* clean Mo(110), tetrakis(ethylmethylamido)hafnium adsorbed, 1.12 nm² supercell: transition-state theory on rev-vdW-DF2//r²SCAN+rVV10 (remark: this method missed its lab check on desorption; crowded by its periodic images) Arrhenius activation energy of molecular desorption (250 °C) 3.18 eV, log10 of the rate constant of molecular desorption in s⁻¹ (150 °C) -14.9, log10 of the rate constant of molecular desorption in s⁻¹ (250 °C) -7.6, log10 of the rate constant of molecular desorption in s⁻¹ (350 °C) -2.7, log10 of the rate constant of molecular desorption in s⁻¹ (450 °C) 0.8
* amorphous SiO2 surface bearing 4.1 OH groups per nm², RuO4 adsorbed on a full inhibitor layer of benzotriazole (bound by benzotriazole + OH* → C6H4N3* + H2O; 2.1 per nm²), 1.45 nm² supercell: transition-state theory on HSE06-D3(BJ)//r²SCAN+rVV10 (remark: not checked against measurements; one patch of a glass that a learned potential made; the slab has a lower form; with estimated vibrations) Arrhenius activation energy of molecular desorption (250 °C) 0.58 eV, log10 of the rate constant of molecular desorption in s⁻¹ (150 °C) 8.5, log10 of the rate constant of molecular desorption in s⁻¹ (250 °C) 9.8, log10 of the rate constant of molecular desorption in s⁻¹ (350 °C) 10.7
* bare W(110), dichlorodimethylsilane adsorbed, 1.13 nm² cell: transition-state theory on r²SCAN+rVV10 Arrhenius activation energy of molecular desorption (250 °C) 0.74 eV, log10 of the prefactor of molecular desorption in s⁻¹ (250 °C) 16.3, log10 of the rate constant of molecular desorption in s⁻¹ (150 °C) 7.4, log10 of the rate constant of molecular desorption in s⁻¹ (250 °C) 9.2, log10 of the rate constant of molecular desorption in s⁻¹ (350 °C) 10.3, log10 of the rate constant of molecular desorption in s⁻¹ (450 °C) 11.1
* amorphous Al2O3 surface bearing 7.2 OH groups per nm², MoO2Cl2 adsorbed on a full inhibitor layer of ethanethiol (bound by EtSH + OH* → C2H5S* + H2O; 4.5 per nm²), less one molecule per cell,, 1.11 nm² supercell: transition-state theory on ωB97M-V//r²SCAN+rVV10 (remark: not checked against measurements; one patch of a glass that a learned potential made; the slab has a lower form; with estimated vibrations) Arrhenius activation energy of molecular desorption (400 °C) 1.15 eV, log10 of the rate constant of molecular desorption in s⁻¹ (250 °C) 7.1, log10 of the rate constant of molecular desorption in s⁻¹ (400 °C) 9.6, log10 of the rate constant of molecular desorption in s⁻¹ (550 °C) 11.1
* clean Ru(0001), (cyclopentadienyl)tris(dimethylamido)hafnium adsorbed on a full inhibitor layer of trimethoxy(propyl)silane (bound by Si(nPr)(OMe)3 → SiC6H15O3* + ½ H2; 1.9 per nm²), less one molecule per cell,, 1.57 nm² supercell: transition-state theory on optB88-vdW//r²SCAN+rVV10 (remark: not checked against measurements; with estimated vibrations) Arrhenius activation energy of molecular desorption (250 °C) 1.89 eV, log10 of the rate constant of molecular desorption in s⁻¹ (150 °C) 1.3, log10 of the rate constant of molecular desorption in s⁻¹ (250 °C) 5.7, log10 of the rate constant of molecular desorption in s⁻¹ (350 °C) 8.6
* clean (100)-oriented TiN surface, bis(cyclopentadienyl)dihydridomolybdenum adsorbed on a full inhibitor layer of bis(dimethylamino)dimethylsilane (bound by SiMe2(NMe2)2 → SiC4H12N* + C2H6N*; 1.1 per nm²), less one molecule per cell,, 1.78 nm² supercell: transition-state theory on rev-vdW-DF2//r²SCAN+rVV10 (remark: not checked against measurements; with estimated vibrations) Arrhenius activation energy of molecular desorption (250 °C) 1.72 eV, log10 of the rate constant of molecular desorption in s⁻¹ (150 °C) -2.7, log10 of the rate constant of molecular desorption in s⁻¹ (250 °C) 1.3, log10 of the rate constant of molecular desorption in s⁻¹ (350 °C) 3.9
* amorphous Si3N4 with 4.3 NH2 and 4.3 NH per nm², MoCl5 adsorbed on a full inhibitor layer of CF3COOH (bound by CF3COOH + NH2* → C2O2F3* + NH3; 3.4 per nm²), 1.16 nm² cell: transition-state theory on HSE06-D3(BJ)//r²SCAN+rVV10 (remark: not checked against measurements; one patch of a glass that a learned potential made; the slab has a lower form; with estimated vibrations) Arrhenius activation energy of molecular desorption (400 °C) 0.50 eV, log10 of the rate constant of molecular desorption in s⁻¹ (250 °C) 11.7, log10 of the rate constant of molecular desorption in s⁻¹ (400 °C) 12.8
* bare Cu(111), H2O adsorbed on a full inhibitor layer of hexafluoroacetylacetone (enol) (bound by Hhfac → C5HO2F6* + ½ H2; 2.7 per nm²), 1.48 nm² cell: transition-state theory on r²SCAN+rVV10 (remark: this method missed its lab check on layers' densities and losses; includes a rearrangement of the surface) Arrhenius activation energy of molecular desorption (250 °C) 0.51 eV, log10 of the prefactor of molecular desorption in s⁻¹ (250 °C) 17.1, log10 of the rate constant of molecular desorption in s⁻¹ (150 °C) 11.1, log10 of the rate constant of molecular desorption in s⁻¹ (250 °C) 12.2, log10 of the rate constant of molecular desorption in s⁻¹ (350 °C) 13.0